Computed values

ScTaO4 (space group P21/c), on the lattice of YTaO4; AM05; calculated lowest direct bandgap 2.484 eV
paraelectric LiTaO3; SevenNet-l3i5 (machine-learned potential); lowest zone-center optical phonon frequency (negative if imaginary) -148.4 cm⁻¹
cubic Cu3AgBr4 (space group P-43m), (001) in-plane biaxial strain of -1%; GFN1-xTB (tight binding); V/N 26.0 Å³ per atom
rhombohedral LiBS2 (space group R3m); PBE; average electron effective mass 0.49 mₑ